r2SCAN predicts that CaLaRhGa in Amm2 has a magnitude of e²qQ/h at the Ga site of 17.4 MHz and a highest pure quadrupole resonance frequency of gallium of 9.36 MHz.
r2SCAN gives SrDy2O4 in Pnma a 11 component of the elastic stiffness tensor in Voigt notation of 169 GPa, a 12 component of the elastic stiffness tensor in Voigt notation of 75.6 GPa, a 13 component of the elastic stiffness tensor in Voigt notation of 59.7 GPa, a 22 component of the elastic stiffness tensor in Voigt notation of 286 GPa, a 23 component of the elastic stiffness tensor in Voigt notation of 91.3 GPa and a 33 component of the elastic stiffness tensor in Voigt notation of 232 GPa.
r2SCAN predicts that ZrCuAl2 in P4/mmm has a R at λ = 450 nm of 46 %, a R at λ = 550 nm of 44 %, a R at λ = 633 nm of 44 % and a R at λ = 650 nm of 45 %.
r2SCAN+rVV10 predicts that RbGd2CuSe4 in Cmcm has an average Bader volume of Rb of 25.8 Å^3, an average Bader volume of Gd of 17.5 Å^3, an average Bader volume of Cu of 14.7 Å^3 and an average Bader volume of Se of 34.0 Å^3.
r2SCAN+rVV10 shifted to the HSE06 gap predicts that Rb4CuAgAs2 in C2/m has a n_∞ of 2.50, an ε_inf of 6.24, an index of refraction at 589 nm of 3.03, a birefringence Δn at long wavelengths of 0.364, a birefringence at a wavelength of 589 nm of 0.721 and a photon energy at which the direct absorption coefficient reaches 1 μm⁻¹ of 2.20 eV.
r2SCAN predicts that TiTaB4 in I-4m2 has an average Bader charge of Ti of 1.52 e, an average Bader charge of Ta of 1.58 e and an average Bader charge of B of -0.78 e.
r2SCAN gives Sr3Mg2Zn9 in Immm a volume-normalized absorption cross section of a small nanosphere in water (400–700 nm) of 17 μm²/μm³ and a volume-normalized absorption cross section of a small nanosphere in water (700–1350 nm) of 3.8 μm²/μm³.
r2SCAN+rVV10 gives TlSmP2Se6 in P21 a principal EFG component V_zz at the Tl site of 4.87 ×10²¹ V/m² and a η of the EFG at Tl of 0.24.
r2SCAN gives Sc2Mg2Ag2CdTl in P-4m2 an interband ε_2 at 3 eV of 18 and an interband ε_2 at 5 eV of 8.6.
r2SCAN gives La3O4Br in Cmcm an average electron effective mass of 0.71 m_e.
r2SCAN+rVV10 shifted to the HSE06 gap predicts that C3H6MnN4O4 in Pca21 has a n_∞ of 1.65, an ε_inf of 2.71, an index of refraction at 589 nm of 1.66, a birefringence Δn at long wavelengths of 0.151, a birefringence at a wavelength of 589 nm of 0.160 and a V_d of 54.
HSE06 gives Ca3La2Sb3O14 in C2/m a theoretical band gap in one spin channel of 4.47 eV.
r2SCAN predicts that K2Al2Sb2O7 in P-3m1 has a magnitude of e²qQ/h at the Al site of 2.04 MHz, a highest pure quadrupole resonance frequency of aluminum of 0.611 MHz, a principal EFG component V_zz at the Sb site of -34.6 ×10²¹ V/m², a η of the EFG at Sb of 0.00, a magnitude of e²qQ/h at the Sb site of 454 MHz and a highest pure quadrupole resonance frequency of antimony of 136 MHz.
HSE06 predicts that C18H11BF2N2O2 in P21 has a theoretical minimum vertical gap between the valence and conduction bands of 2.37 eV and a theoretical fundamental gap including spin–orbit effects of 2.34 eV.
r2SCAN+rVV10 gives Na2FeSnS4 in I-4 a modulus of the Fe atomic spin moment with SO coupling of 3.30 μB and a total spin magnetic moment with spin-orbit coupling of 4.00 μB per formula unit.
r2SCAN predicts that CaCu3Al2 in Cmmm has a R at λ = 450 nm of 49 %, a R at λ = 550 nm of 54 %, a R at λ = 633 nm of 60 % and a R at λ = 650 nm of 62 %.